Simulation summary

Crystal	Symmetry	Case	Functional	Calculated lowest direct band-gap energy E_dir [eV]	measured
1T-tin(IV) selenide	P-3m1, trigonal	2D sheet, 2 layers	HSEsol	1.542	bulk SnSe2 (CdI2 type, P-3m1): smallest direct gap 1.97 eV (single crystal, 77 K, allowed direct transitions, optical absorption edge)